compound & case & theory & remark & result \\
\hline
cubic ZnS & Ag_Zn–Cl_S center, net charge 0 e & DFT (r2SCAN) & such values missed their lab check, which had only other elements & initial-state S 2p binding-energy shift from the perfect crystal (mean over 3 atoms 3.1 Å from the defect's centre) -0.41 eV; initial-state Zn 2p binding-energy shift from the perfect crystal (mean over 3 atoms 3.2 Å from the defect's centre) 0.28 eV; initial-state S 2p binding-energy shift from the perfect crystal (mean over 2 atoms 4.0 Å from the defect's centre) 0.10 eV; initial-state Zn 2p binding-energy shift from the perfect crystal (mean over 3 atoms 4.8 Å from the defect's centre) -0.17 eV; initial-state S 2p binding-energy shift from the perfect crystal (mean over 3 atoms 4.9 Å from the defect's centre) 0.13 eV \\
2H-MoS2 & O_S–Ta_Mo center, 2H polytype, experimental lattice constants, charge state -1 & DFT (r2SCAN) & such values missed their lab check, which had only other elements & initial-state S 2p binding-energy shift from the perfect crystal (one atom 2.4 Å from the defect's centre) -0.75 eV; initial-state Mo 3d binding-energy shift from the perfect crystal (mean over 2 atoms 2.4 Å from the defect's centre) -0.27 eV; initial-state S 2p binding-energy shift from the perfect crystal (mean over 2 atoms 2.7 Å from the defect's centre) -0.73 eV; initial-state S 2p binding-energy shift from the perfect crystal (mean over 2 atoms 3.2 Å from the defect's centre) -0.69 eV; initial-state Mo 3d binding-energy shift from the perfect crystal (mean over 2 atoms 3.4 Å from the defect's centre) -0.49 eV; initial-state S 2p binding-energy shift from the perfect crystal (mean over 2 atoms 3.4 Å from the defect's centre) -0.43 eV \\